DFT results

CH3CHCHC adsorbed on Al/Cu-terminated η2-CuAl(001) (axes b < c < a) was studied in rev-vdW-DF2 (remark: this method missed its lab check), where its formation energy ΔE<sub>f</sub> with respect to gaseous CH<sub>4</sub> and H<sub>2</sub> equals 4.37 eV.
an interstitial H atom near the interface of Al<sub>2</sub>O<sub>3</sub> with Al<sub>0.25</sub>Ga<sub>0.75</sub>N(0001) (5.1 Angstrom into the amorphous Al<sub>2</sub>O<sub>3</sub> layer from interface 1, the Ga-face (0001) Al<sub>0.25</sub>Ga<sub>0.75</sub>N/Al<sub>2</sub>O<sub>3</sub> interface, +1 state bonded to 1 O, -1 state bonded to 2 Al, Fermi level at the top of the Al<sub>0.25</sub>Ga<sub>0.75</sub>N valence band, against H<sub>2</sub> molecules) was studied in HISS (remark: one site in one model; its depth differs with its charge; not checked against measurements), where its formation energy of the -1 charge state equals 4.21 eV.
Within RPBE//rev-vdW-DF2, CH<sub>2</sub>N(ads) on Ni<sub>2</sub>Al<sub>3</sub>(10-11) with Al termination (remark: the same calculation in rev-vdW-DF2 missed its lab check) is found to have an E<sub>form</sub> (ref. CH<sub>4</sub>(g), NH<sub>3</sub>(g), H<sub>2</sub>(g)) of 0.87 eV.
Within HSE, an N vacancy near the interface of Si3N4 on GaN(1-100) (3.5 Å into the amorphous Si3N4 from interface 2, at a site bonded to 3 Si, Fermi level at the VBM of GaN, against N2 molecules) (remark: one site in one model; not checked against measurements) is found to have a formation energy of the +1 charge state of 1.25 eV and a formation energy of the 0 charge state of 4.82 eV.
Within r²SCAN+rVV10//rev-vdW-DF2, AlH(CH<sub>3</sub>) adsorbed on the Al/Ni-terminated (110) surface of NiAl at an acetylacetonate precoverage of 2.4 nm⁻² (1.64 nm² cell, acac: acetylacetonate) (remark: the same calculation in rev-vdW-DF2 missed its lab check on clean surfaces) is found to have a reaction energy for formation from Al(s) and CH<sub>4</sub>(g) of -1.09 eV.
Within HSE, interstitial-type Cl defect near the boundary of a SiO<sub>2</sub> layer on Si<sub>3</sub>N<sub>4</sub> (depth of 2.5 Å in amorphous SiO<sub>2</sub> from interface 2, 1 N neighbor(s) in charge state +1, 1 Si neighbor(s) in charge state -1, E<sub>F</sub> = E<sub>VBM</sub> of a-Si<sub>3</sub>N<sub>4</sub>, referenced to molecular Cl<sub>2</sub>) (remark: one site in one model; its depth differs with its charge; not checked against measurements) is found to have a formation energy of the +1 charge state of 1.84 eV.
Within HSE, an O vacancy close to the o-HfO<sub>2</sub>(100)/a-SiO<sub>2</sub> heterointerface (4.5 Å into the orthorhombic HfO2 from interface 2, at a site bonded to 3 Hf, Fermi level at the VBM of orthorhombic HfO2, against O2 molecules) (remark: one site in one model; not checked against measurements) is found to have a formation energy of the +2 charge state of -0.95 eV, a formation energy of the +1 charge state of 2.59 eV, a formation energy of the 0 charge state of 6.63 eV, a formation energy of the -1 charge state of 11.97 eV and a formation energy of the -2 charge state of 17.30 eV.
Ga_Al defect near the interface between amorphous Al<sub>2</sub>O<sub>3</sub> and the amorphous InGaZnO<sub>4</sub> beneath it (1.3 Å into the amorphous Al2O3 from interface 2, at a site bonded to 4 O, Fermi level at the VBM of amorphous InGaZnO4, against α-Ga and fcc Al) was studied in HISS (remark: one site in one model; a hybrid's energy for a metal is a doubtful reference; not checked against measurements), where its formation energy of the 0 charge state equals 3.12 eV.
Within HSE, N on O's site near the interface of amorphous Al2O3 on amorphous InGaZn4O7 (1.0 Å into the amorphous InGaZn4O7 from interface 1, at a site bonded to 1 Al + 2 Ga + 1 Zn, Fermi level at the VBM of amorphous InGaZn4O7, against N2 molecules and O2 molecules) (remark: one site in one model; includes a wider rearrangement of the stack; not converged with the cell's size; not checked against measurements) is found to have a formation energy of the +4 charge state of -0.05 eV.
missing O atom near the interface of amorphous La<sub>2</sub>O<sub>3</sub> with amorphous SiO<sub>2</sub> (2.9 Å into the a-La<sub>2</sub>O<sub>3</sub> layer from interface 2, bonded to 4 La, E<sub>F</sub> at E<sub>V</sub>(a-La<sub>2</sub>O<sub>3</sub>), reference: O<sub>2</sub> molecules) was studied in HSE (remark: one site in one model; includes a wider rearrangement of the stack; not converged with the cell's size; not checked against measurements), where its formation energy of the 0 charge state equals 6.23 eV.
Al(CH3) adsorbed on Al-terminated Al3Ti(110) precovered with 5.7 Al(CH3) per nm² (supercell area of 1.4 nm²) was studied in rev-vdW-DF2 (remark: this method missed its lab check on clean surfaces; the layer has a lower arrangement that the search missed; the search may have missed a lower arrangement of the layer), where its formation energy relative to Al(s), CH<sub>4</sub>(g) and H<sub>2</sub>(g) equals 0.24 eV and its change in adsorption energy relative to the clean surface (positive = weaker binding) equals 0.23 eV.
Ir(CO) adsorbed on the mixed aluminum/iridium-terminated (110) face of IrAl already covered with 6.8 Al(CH<sub>3</sub>) species per square nanometer (supercell area of 1.02 nm²) was studied in optB88-vdW//rev-vdW-DF2 (remark: the same calculation in rev-vdW-DF2 missed its lab check on clean surfaces), where its formation energy relative to Ir(s), CH<sub>4</sub>(g), H<sub>2</sub>O(g) and H<sub>2</sub>(g) equals -0.38 eV and its change in adsorption energy relative to the clean surface (positive = weaker binding) equals -2.27 eV.
adsorbed cyclo-CCH(O)CH<sub>2</sub>CH<sub>2</sub>CCHCH<sub>2</sub>CH<sub>2</sub> on the (100) surface of rhodium was studied in optB88-vdW//rev-vdW-DF2 (remark: the same calculation in rev-vdW-DF2 missed its lab check; some starts fell apart, so it may be short-lived), where its E<sub>form</sub> (ref. H<sub>2</sub>O(g), CH<sub>4</sub>(g), H<sub>2</sub>(g)) equals 6.51 eV.
Within optB88-vdW//rev-vdW-DF2, AlH(Me-amd) adsorbed on the Al/Ru-terminated (110) surface of RuAl (Me-amd: N,N'-dimethylacetamidinate) (remark: the same calculation in rev-vdW-DF2 missed its lab check) is found to have a formation energy relative to Al(s), CH<sub>4</sub>(g), NH<sub>3</sub>(g) and H<sub>2</sub>(g) of 0.70 eV.
Ta(CH<sub>2</sub>) adsorbed on the nitrogen-terminated (10-11) face of epsilon-phase TaN was studied in optB88-vdW//rev-vdW-DF2 (remark: the same calculation in rev-vdW-DF2 missed its lab check), where its formation energy relative to Ta(s), CH<sub>4</sub>(g) and H<sub>2</sub>(g) equals 1.20 eV.
Within rev-vdW-DF2, HCOO adsorbed on Ir(111) precovered with 1.9 (Cp) per nm² (1.61 nm² cell) (remark: this method missed its lab check on clean surfaces; the layer has a lower arrangement that the search missed) is found to have an E<sub>form</sub> (ref. H<sub>2</sub>O(g), CH<sub>4</sub>(g), H<sub>2</sub>(g)) of 1.15 eV.
N_O defect near the interface between amorphous HfO<sub>2</sub> and the amorphous InGa<sub>3</sub>Zn<sub>2</sub>O<sub>8</sub> beneath it (1.9 Å into the amorphous HfO2 from interface 1, at a site bonded to 3 Hf + 1 Zn, Fermi level at the VBM of amorphous InGa3Zn2O8, against N2 molecules and O2 molecules) was studied in r²SCAN (remark: one site in one model; includes a wider rearrangement of the stack; not converged with the cell's size; not checked against measurements), where its formation energy of the +5 charge state equals -3.67 eV, its formation energy of the +4 charge state equals -2.59 eV and its formation energy of the +3 charge state equals -0.41 eV.
Within RPBE//rev-vdW-DF2, atomic H adsorbed on Si-terminated NbSi2(10-12) precovered with 6.5 Br per nm² (1.53 nm² cell) (remark: the same calculation in rev-vdW-DF2 missed its lab check on clean surfaces; the surface itself rearranges) is found to have an energy of formation from H<sub>2</sub>(g) of -0.03 eV and a change in adsorption energy relative to the clean surface (positive = weaker binding) of 0.28 eV.
interstitial H near the interface of amorphous Al2O3 on monolayer MoS2 (6.5 Å into the amorphous Al2O3 from interface 1, bonded to 1 O at charge +1, bonded to 2 Al at charge -1, Fermi level at the VBM of monolayer MoS2, against H2 molecules) was studied in HSE06+D3(BJ) (remark: one site in one model; its depth differs with its charge; not checked against measurements), where its formation energy of the -1 charge state equals 2.54 eV.
Within r²SCAN, P_In near the Al<sub>2</sub>O<sub>3</sub>/In-terminated InP(001) interface (8.6 Å into the InP from interface 2, the lower cation-terminated (001) face of InP against Al2O3, at a site bonded to 4 P, Fermi level at the VBM of InP, against black P and tetragonal In) (remark: one site in one model; not checked against measurements) is found to have a formation energy of the +2 charge state of 1.37 eV, a formation energy of the +1 charge state of 1.99 eV, a formation energy of the 0 charge state of 2.80 eV and a formation energy of the -1 charge state of 4.19 eV.
interstitial H near the interface of SiO2 on Si(111) (0.1 Å into the amorphous SiO2 from interface 1, bonded to 2 Si at charge +1, bonded to 1 Si at charge -1, Fermi level at the VBM of Si, against H2 molecules) was studied in HSE (remark: one site in one model; its rebonding leaves an atom further out short of a bond; not checked against measurements), where its formation energy of the -1 charge state equals 1.56 eV.
a near-interface Se vacancy in the amorphous Al<sub>2</sub>O<sub>3</sub>/monolayer WSe<sub>2</sub> stack (1.6 Å into the monolayer WSe2 from interface 1, at a site bonded to 3 W, Fermi level at the VBM of monolayer WSe2, against trigonal Se) was studied in HISS (remark: one site in one model; not checked against measurements), where its formation energy of the -1 charge state equals 4.42 eV.
CH3NH adsorbed on Pt(111) was studied in r²SCAN+rVV10//rev-vdW-DF2 (remark: the same calculation in rev-vdW-DF2 missed its lab check), where its E<sub>form</sub> (ref. CH<sub>4</sub>(g), NH<sub>3</sub>(g), H<sub>2</sub>(g)) equals 0.55 eV.
Within r²SCAN+rVV10//rev-vdW-DF2, CH<sub>2</sub>CHCH<sub>2</sub> adsorbed on the Al/Cu-terminated (101) surface of θ-CuAl<sub>2</sub> (remark: the same calculation in rev-vdW-DF2 missed its lab check; the surface itself rearranges) is found to have a formation energy ΔE<sub>f</sub> with respect to gaseous CH<sub>4</sub> and H<sub>2</sub> of 2.86 eV.
atomic H adsorbed on Ni/Si-terminated NiSi(111) precovered with 1.3 (EtCp) per nm² (supercell area of 1.54 nm²) was studied in rev-vdW-DF2 (remark: this method missed its lab check on clean surfaces), where its energy of formation from H<sub>2</sub>(g) equals -0.62 eV.
Within r²SCAN, O interstitial near the interface of SiO<sub>2</sub> on the (0001) and (000-1) faces of 4H-SiC, model 3 (5.6 Å into the 4H-SiC from interface 1, the Si face, (0001), of 4H-SiC against SiO2, bonded to 1 C + 2 Si at charge +2, bonded to 4 Si at charge -2, Fermi level at the VBM of 4H-SiC, against O2 molecules) (remark: one site in one model; a charge may be bound only by the small cell; not checked against measurements) is found to have a formation energy of the -1 charge state of 4.01 eV.
Within HSE, an O vacancy near the interface of amorphous SiO2 on β-Ga2O3(-201) (1.7 Å into the β-Ga2O3 from interface 1, at a site bonded to 3 Ga, Fermi level at the VBM of β-Ga2O3, against O2 molecules) (remark: one site in one model; not checked against measurements) is found to have a formation energy of the +1 charge state of 1.13 eV and a formation energy of the 0 charge state of 3.97 eV.
Within r²SCAN+rVV10//rev-vdW-DF2, HfHCpCl2 adsorbed on Hf/N-terminated HfN(100) (remark: the same calculation in rev-vdW-DF2 missed its lab check) is found to have a formation energy relative to Hf(s), CH<sub>4</sub>(g), HCl(g) and H<sub>2</sub>(g) of -1.82 eV.
Cl on O's site in amorphous Ga-Zn oxide (Ga:Zn = 2:1) (at an O site originally bonded to Ga at 1.83 Å, Ga at 1.84 Å, Zn at 2.02 Å, Fermi level at the conduction band minimum, against ½Cl2 and ½O2) was studied in DD-PBE0 (remark: a learned potential made the glass; not checked against measurements; one site in one model; includes a lasting rearrangement of the glass), where its energy required to form the defect in charge state +1 equals 2.73 eV and its energy required to form the defect in charge state -1 equals 1.92 eV.
interstitial H near SiO<sub>2</sub> on polar Al<sub>0.25</sub>Ga<sub>0.75</sub>N faces (2.4 Å into the amorphous SiO2 from interface 1, the metal face, (0001), of Al0.25Ga0.75N against SiO2, bonded to 1 O at charge +1, bonded to 1 Al + 1 Si at charge -1, Fermi level at the VBM of Al0.25Ga0.75N, against H2 molecules) was studied in HISS (remark: one site in one model; the H stays a proton, with its electrons on the stack's own atoms; not checked against measurements), where its formation energy of the 0 charge state equals 1.19 eV.
F_O in a-Ga<sub>2</sub>O<sub>3</sub> (mean over 7 sites with 3 Ga around the defect's anion, Fermi level at the conduction band minimum, against ½F2 and ½O2) was studied in HSE (remark: a learned potential made the glass; not checked against measurements), where its energy required to form the defect in charge state +1 equals 0.66 eV.
atomic nitrogen adsorbed on the Ru(0001) surface with 2.5 preadsorbed acetylacetonate ligands per nm² (1.59 nm² cell, acac: acetylacetonate) was studied in rev-vdW-DF2 (remark: this method missed its lab check on clean surfaces), where its formation energy ΔE<sub>f</sub> with respect to gaseous NH<sub>3</sub> and H<sub>2</sub> equals -0.21 eV.